* GaAs, pair made of the H interstitial and an As monovacancy, charge 0, atom: Ga with 3 As at 2.40 to 2.41 Å, 2.9 Å from the defect: r²SCAN (remark: the vacancy's electrons may be shared out unevenly) Bader charge of Ga (ground state) 0.62 e, change in the Bader charge of Ga (from the perfect crystal) -0.05 e